Simulation summary

Task: estimate the PBEsol, Reuss's bound at 300 K result for Ni₃P₁₀Si₇ [Pmm2].
Answer: bulk modulus in the Reuss approximation at 300 K calculated with the PBEsol functional 108.9 GPa